Simulation summary

Compound & Space group & Case & Functional & Remark & Result \\
\hline
H-covered diamond(111) & - & neutral As atom on C's site, 0.88 nm² cell & r2SCAN+rVV10 & a carrier lies partly on the slab's underside & Bader charge of the As atom (in the top atomic layer, without that site's H) 0.93 e \\
Mg$_3$CdTe$_4$ & P-43m & arsenic dopant on a cadmium site (As$_{Cd}$), ordered phase of the alloy & r2SCAN+rVV10 & this charge state isn't settled & net atomic charge of As from Bader analysis, defect charge state +2 0.23 e \\